With HSE06, we obtain for SnPbCl4 (P-1, triclinic) (remark: doubtful: it includes the strain energy of another functional's geometry) an excess enthalpy over a mechanical mixture of P21/m PbCl2 and P21/m SnCl2 of 3.371 meV per atom.